Simulation summary

* InBSb<sub>2</sub> (P3m1, trigonal), (11-20) surface, film 8.1 angstroms in thickness: r2SCAN+D3(BJ) electron affinity 4.25 eV